At the rev-vdW-DF2 level, the dissociation of adsorbed HCOOH into adsorbed COOH and H on CO-precovered Rh(211) (9.4 CO per nm²) (1.07 nm² of surface per periodic cell) (remark: the barrier may be too high, as the path starts above the reactants' lowest state) shows a length of the breaking C-H bond in the transition state of 1.35 Å, an absolute value of the transition-state imaginary frequency, frozen slab of 350 cm^-1, a q_Bader(ads) at the TS of -0.03 e and a zero-point vibrational energy correction to the forward reaction barrier of -0.14 eV.
According to rev-vdW-DF2, the bond scission of adsorbed CHC(CF3)O that gives CC(CF3)O* and H* on iridium (100) has a length of the breaking C-H bond in the transition state of 1.46 Å, an absolute value of the transition-state imaginary frequency, frozen slab of 744 cm^-1, a q_Bader(ads) at the TS of -0.73 e and a zero-point vibrational energy correction to the forward reaction barrier of -0.16 eV.